Q: What does B3LYP-D4/C-PCM with 12 explicit outer waters give for the aqueous species Mg(C$_{2}$H$_{4}$NO$_{2}$)(H$_{2}$O)$_{4}$⁺ (octahedral, singlet, ligand bound by 1 amine N and 1 carboxyl O; ligand, in any protonation state: glycinate)?
A: The mean bond length from Mg to the ligand's carboxyl O is 2.070 Å, the mean bond length from Mg to the ligand's amine N is 2.197 Å, the mean bond length from Mg to water is 2.102 Å, the number of hydrogen bonds donated to the outer waters is 8 and the number of hydrogen bonds accepted from the outer waters is 4.